DFT results

We ran BLYP on neutral antisite Au on the Ag sublattice in Zn2AgAu2Sr in P-3m1 (36 atoms per supercell, pure elements as reference) (remark: doubtful: it includes the strain energy of another functional's geometry) and found that its defect formation energy is -0.23 eV.